Calculated properties

According to rev-vdW-DF2, HfNb2Mo (space group Cmmm) has a D(E) averaged from about 0.4 eV below to about 0.4 eV above E_F of 1.153 states/eV per atom.
At the WC level, BaPdZnSi (space group R3m) shows a D(E) averaged from about 0.4 eV below to about 0.4 eV above E_F of 0.528 states/eV per atom.
According to DFT (LDA), Sb4Si3GeS4 (space group I-42m) has a D(E) averaged from about 0.4 eV below to about 0.4 eV above E_F of 0.456 states/eV per atom.
At the DFT (LDA) level, Y2Rh2PbSi (space group Imma) shows a D(E) averaged from about 0.4 eV below to about 0.4 eV above E_F of 0.691 states/eV per atom.
At the SG4 level, Sn7Si9 (space group R3m) (with the lattice vectors of Ge7Si9) shows a D(E) averaged from about 0.4 eV below to about 0.4 eV above E_F of 0.172 states/eV per atom.
According to rev-vdW-DF2, Sr2Ca2Ru4SiGe3 (space group I4mm) (+0.8% biaxial strain in the (001) plane) has a D(E) averaged from about 0.4 eV below to about 0.4 eV above E_F of 0.427 states/eV per atom.
At the r²SCAN+rVV10+SOC level, Ti2TaMoNb2C6 (space group C2) (-1% biaxial strain in the (001) plane) shows a D(E) averaged from about 0.4 eV below to about 0.4 eV above E_F of 0.318 states/eV per atom, a strain energy of 4.332 meV atom⁻¹ and a mean in-plane stress (negative in compression) of -6.624 GPa.
At the hybrid DFT (HSE06) level, Mg2Y6Ga3Si (space group I4mm) ((001) biaxial strain, ε = -1.6%) shows a D(E) averaged from about 0.4 eV below to about 0.4 eV above E_F of 0.475 states/eV per atom, a strain energy of 3.583 meV atom⁻¹ and a mean in-plane stress (negative in compression) of -1.366 GPa.